Simulation summary

According to r²SCAN+U, Tl2FeO5 (C2/c) has a net moment of 0.00 μB per atom.
According to r2SCAN, Na4Pb5Mn2Te9 (I4/mmm) has an energy of formation of -0.69 eV per atom.
At the r2SCAN level, Ba2AuCl2F3 (Cmme) shows a volume of 23.3 Å³ per atom.
At the PBEsol level, Ti5Sn2S12 (P2/m) shows a volume of 20.5 Å³ per atom.